Calculations on La5Si2Te (#69) with LDA yield a DOS within ~0.4 eV of EF of 1.159 states/eV per atom. With HSE06, we obtain for Cd substituting for In in AgZnIn (P3m1) (1 in 9) (remark: doubtful) a DOS within ~0.4 eV of EF of 0.259 states/eV per atom. Calculations on Al4Rh2Ru4TiTa (#107) with LAK yield a DOS within ~0.4 eV of EF of 0.246 states/eV per atom. With HISS, we obtain for Hf substituting for Ba in BaAuZn2Ga (I4mm) (1 in 5) a DOS within ~0.4 eV of EF of 0.365 states/eV per atom. With r2SCAN, we obtain for VW3S6Se2 (#44) a DOS within ~0.4 eV of EF of 0.295 states/eV per atom. Calculations on a hafnium atom occupying an yttrium lattice site (next to 6 S) in Y3SeS2 (#164) (1 in every 12 substituted) with PBEsol yield a DOS within ~0.4 eV of EF of 0.477 states/eV per atom. With optB88-vdW, we obtain for Ir2CuAl4 (R-3m) a DOS within ~0.4 eV of EF of 0.289 states/eV per atom. With HSE06, we obtain for Al4NiPt2Ru (#139) a DOS within ~0.4 eV of EF of 0.247 states/eV per atom. Calculations on a neutral magnesium-site vacancy in Pt9ZrMg2 (#123) (simulation box of 24 atoms) with HSE06 yield a DOS within ~0.4 eV of EF of 0.617 states/eV per atom. With r²SCAN+SOC, we obtain for the neutral nitrogen interstitial in La8SiSb5 (#82) (simulation box of 28 atoms) a DOS within ~0.4 eV of EF of 0.765 states/eV per atom. With r²SCAN+rVV10, we obtain for a palladium atom occupying a copper lattice site (site 2 of 4) in ordered Sr0.25Ca0.75Cu (#156) (1 in every 16 substituted) a DOS within ~0.4 eV of EF of 0.576 states/eV per atom. With r2SCAN, we obtain for Rh2MnSi (#225) a DOS within ~0.4 eV of EF of 0.304 states/eV per atom, an electron spin polarization in an energy window around EF of 46.73 % and a largest local magnetic moment (spin contribution) of 3.841 Bohr magnetons. With HSE06, we obtain for Al2AgNi (#123) a DOS within ~0.4 eV of EF of 0.195 states/eV per atom. Calculations on an indium atom occupying a tin lattice site in hexagonal SnMn3 (#194) (1 in every 6 substituted) with LDA (remark: doubtful: the result may owe much to the strain of another method's geometry) yield a DOS within ~0.4 eV of EF of 0.989 states/eV per atom, an electron spin polarization in an energy window around EF of -38.10 %, a total spin moment per cell of 58.83 Bohr magnetons and a largest local magnetic moment (spin contribution) of 3.426 Bohr magnetons. With r²SCAN+SOC, we obtain for FeZr6Sb2 (#189) a DOS within ~0.4 eV of EF of 0.902 states/eV per atom. With HSE03, we obtain for ZnCu7 (#225) a DOS within ~0.4 eV of EF of 0.229 states/eV per atom. Calculations on In8N5As3 (#156) with v2-sregTM yield a DOS within ~0.4 eV of EF of 0.095 states/eV per atom. With LDA, we obtain for C substituting for N in Ti3Ga2N (P4132) (1 in 4) a DOS within ~0.4 eV of EF of 0.757 states/eV per atom. Calculations on a tin atom occupying an antimony lattice site in Sc2SbSe (#187) (1 in every 12 substituted) with r2SCAN yield a DOS within ~0.4 eV of EF of 0.468 states/eV per atom. Calculations on a phosphorus atom occupying a carbon lattice site (next to 3 Ta and 3 W) in Mo2WTaC4 (#156) (1 in every 16 substituted) with HSE12 yield a DOS within ~0.4 eV of EF of 0.215 states/eV per atom. With r2SCAN, we obtain for Nb24Te7Br (#65) (distant dopant pair) a DOS within ~0.4 eV of EF of 0.539 states/eV per atom. With PBEsol, we obtain for ScPd5Te (P4/mmm) a DOS within ~0.4 eV of EF of 0.371 states/eV per atom. With PBEsol, we obtain for WZr5 (#2) a DOS within ~0.4 eV of EF of 1.332 states/eV per atom. With HSE12, we obtain for Mo6BiSe8 (R-3) a DOS within ~0.4 eV of EF of 0.279 states/eV per atom. Calculations on a neutral ruthenium-on-hafnium antisite defect (13-fold site) in In2RuHf6 (#189) (simulation box of 27 atoms) with r²SCAN+SOC yield a DOS within ~0.4 eV of EF of 0.841 states/eV per atom. With mBEEF, we obtain for an iron atom occupying an aluminum lattice site in 211 MAX phase AlTi2C (1 in every 8 substituted) a DOS within ~0.4 eV of EF of 0.506 states/eV per atom, an electron spin polarization in an energy window around EF of -5.44 %, a total spin moment per cell of 2.468 Bohr magnetons and a largest local magnetic moment (spin contribution) of 2.895 Bohr magnetons. Calculations on a neutral iridium-site vacancy in Ga5IrZr (#123) (simulation box of 28 atoms) with HSE06 yield a DOS within ~0.4 eV of EF of 0.291 states/eV per atom. Calculations on a chlorine atom occupying a selenium lattice site (6-fold site) in As8Se3 (#166) (1 in every 12 substituted) with rVV10 yield a DOS within ~0.4 eV of EF of 0.226 states/eV per atom. With HSE06, we obtain for a neutral germanium-on-silicon antisite defect in ordered Sn0.5Ge0.25Si0.25 (#186) (simulation box of 32 atoms) a DOS within ~0.4 eV of EF of 0.146 states/eV per atom. With r2SCAN, we obtain for an aluminum atom occupying a magnesium lattice site (12-fold site) in In2ZnMg6 (#189) (1 in every 18 substituted) a DOS within ~0.4 eV of EF of 0.346 states/eV per atom. With WC, we obtain for Sc2GeO2 (#139) a DOS within ~0.4 eV of EF of 0.268 states/eV per atom. With HSE06, we obtain for L10 VIr (P4/mmm) a DOS within ~0.4 eV of EF of 0.765 states/eV per atom.